Simulation summary

Compound	Space group	Method	Shortest Bi–O distance [Å]	Shortest Sr–O distance [Å]	Shortest Ba–O distance [Å]
Ba<sub>2</sub>BiO<sub>6</sub>Sr	R-3	r2SCAN meta-GGA	2.10	2.43	2.69